{"formula": "Ba2SnSb2", "sg": "Immm", "xc": "hybrid DFT (HSE06)", "remark": "doubtful: it includes the strain energy of another functional's geometry", "formation energy from the elements [eV/atom]": -0.89}
{"formula": "Sn2HgZnS4", "sg": "Cm", "xc": "DFT (LDA)", "remark": "doubtful: it includes the strain energy of another functional's geometry", "formation energy from the elements [eV/atom]": -0.53}